According to LAK, BaSr3In4As2P2 in I4mm (1 + 1 superlattice) has a calculated energy band gap of 0.00 eV.

According to SCAN0, KTaO3 in Pm-3m has a calculated energy band gap of 4.52 eV. In the lab, KTaO3 (Pm-3m) shows a band gap of 3.5 eV (n-type).

At the r2SCAN level, PdNiIn2Bi in P3m1 shows a calculated energy band gap of 0.00 eV.

At the HSE06 level, W2SiGe3 in Amm2 shows a calculated energy band gap of 0.00 eV.